Simulation summary

| Compound | System | Theory | Remark | Carrier fraction in layer 1 (counted from the bottom) at 1×10¹³ cm⁻² electron doping | Carrier fraction in layer 2 (counted from the bottom) at 1×10¹³ cm⁻² electron doping | Carrier fraction in layer 3 (counted from the bottom) at 1×10¹³ cm⁻² electron doping | Carrier fraction in layer 1 (counted from the bottom) at 3×10¹³ cm⁻² electron doping | Carrier fraction in layer 2 (counted from the bottom) at 3×10¹³ cm⁻² electron doping | Carrier fraction in layer 3 (counted from the bottom) at 3×10¹³ cm⁻² electron doping |
|---|---|---|---|---|---|---|---|---|---|
| 3-layer WS2 slab with the stacking sequence AbA BcB CaC | sites lettered from the bottom, anions in capitals, doped by two symmetric gates, carriers at 300 K, atoms held fixed | rev-vdW-DF2 with spin-orbit coupling | not checked against measurements | 0.42 | 0.41 | 0.17 | 0.40 | 0.37 | 0.23 |
| few-layer H-MoTe2 (3 layers, AbA CaC AbA stacking order) | sites lettered from the bottom, anions in capitals, doped by two symmetric gates, carriers at 300 K, atoms held fixed | r2SCAN+rVV10 | not checked against measurements | 0.24 | 0.51 | 0.24 | 0.31 | 0.39 | 0.31 |
| 3-layer MoS2 nanosheet with mirror-symmetric AbA–BcB–AbA stacking | sites lettered from the bottom, anions in capitals, doped by two symmetric gates, carriers at 300 K, atoms held fixed | rev-vdW-DF2 with spin-orbit coupling | not checked against measurements | 0.32 | 0.36 | 0.32 | 0.34 | 0.31 | 0.34 |